First-principles data

Compound, Space group, Case, Theory, Result
tetragonal Au2Zn2In, "I4/mmm, No. 139", -, PET-OMat-S (machine-learned potential), enthalpy of formation -0.19 eV/atom
orthorhombic Sc2Ru3Al, "Cmmm, No. 65", "(010) slab, 19.7 Å slab", GGA-PBEsol, DOS within ~0.2 eV of EF 0.959 states/eV per atom